Computed values

At the r2SCAN meta-GGA level, AlInMn in No. 131 (remark: not the ground state; doubtful; without LO-TO splitting) shows a highest optical phonon frequency at Γ of 295 cm^-1.
According to HSE06 hybrid DFT, Ga4NAs2Sb in I-42m (at 1 GPa) (remark: without LO-TO splitting) has a highest optical phonon frequency at Γ of 546 cm^-1.
At the DFT (PBEsol) level, K2ThSnS4 in P2/m (on the lattice of Tl2ThSnS4) (remark: without LO-TO splitting) shows a highest optical phonon frequency at Γ of 288 cm^-1.
At the HISS level, ZnAg2Hf in No. 225 (remark: without LO-TO splitting) shows a highest optical phonon frequency at Γ of 156 cm^-1.
According to DFT (PBEsol), ZnRh2Pd in No. 119 (remark: without LO-TO splitting) has a highest optical phonon frequency at Γ of 243 cm^-1.
According to PET-OMAD-S (machine-learned potential), Ga3PAsSb in Cm (remark: without LO-TO splitting) has a highest optical phonon frequency at Γ of 345 cm^-1.
According to r2SCAN meta-GGA, CsKRb2Li4Te4 in I4mm (+1.5% biaxial strain in the (001) plane) (remark: without LO-TO splitting) has a highest optical phonon frequency at Γ of 312 cm^-1.
According to r2SCAN meta-GGA, Cd5SSeTe3 in No. 160 (remark: without LO-TO splitting) has a highest optical phonon frequency at Γ of 270 cm^-1.
According to r2SCAN meta-GGA, Cu2Sc2Ba3O5S2 in No. 139 (-0.75% [001] uniaxial strain) (remark: without LO-TO splitting) has a highest optical phonon frequency at Γ of 721 cm^-1.
According to MACE-MPA-0 (machine-learned potential), HfSr4Ge3O12 in No. 2 (remark: without LO-TO splitting) has a highest optical phonon frequency at Γ of 799 cm^-1.
At the r2SCAN meta-GGA level, SrPb5Te6 in C2/m (remark: without LO-TO splitting) shows a highest optical phonon frequency at Γ of 123 cm^-1.
At the DFT (PBEsol) level, TlK2CsCl4 in No. 10 (under biaxial strain of +2.4% in the (001) plane) (remark: without LO-TO splitting) shows a highest optical phonon frequency at Γ of 149 cm^-1.